[HISS] trivalent Si center back-bonded to two Si atoms and one O atom near the Si(001)/HfSiO₄ interface, 0.6 Å into the Si from interface 2, the lower (001) face of Si against HfSiO4, total charge 0, reaction: Si• + HCl → Si-Cl + H (remark: one path at one site in one model; the released atom ends up bonded, not free; an end point may not be fully relaxed; not checked against measurements): energy of the reaction-path starting point relative to the neutral dangling bond and HCl at infinite separation = 0.79 eV